First-principles data

fluorinated (0001)-oriented alpha-phase Al2O3, fluorine areal density 15.3×10¹⁴ cm⁻², ligand transfer F* + AlH(CH3)2 → H* + AlF(CH3)2, which hands H to a top Al atom (originally bonded to 3 O and 3 F), A = 1.37 nm² per surface cell
functional: r²SCAN+rVV10
H-Al separation at the saddle point (bond formed in the reaction): 1.55 angstrom
Al-F separation at the saddle point (bond formed in the reaction): 1.74 angstrom
interatomic Al-H distance in the activated complex (bond cleaved by the reaction): 1.72 angstrom
interatomic F-Al distance in the activated complex (bond cleaved by the reaction): 3.33 angstrom
lower bound for the TS imaginary mode (magnitude): 169 1/cm